Task: estimate the TASK result for a near-interface Si_C defect in SiO$_2$/4H-SiC(11$\bar{2}$0) (2.0 Å past interface 2 into 4H-SiC, position bonded to 4 silicon atoms) (remark: one site in one model; one charge is only metastable; the same calculation in HSE06 missed its lab check).
Answer: transition level above valence band of 4H-SiC (0/-1) 3.09 eV